Computed values

According to r2SCAN meta-GGA, Si: the Si(001) surface with 1 Cl, 1 Ge and 3 Si added, structure 952b91 has an energy relative to the starting structure of -0.28 eV.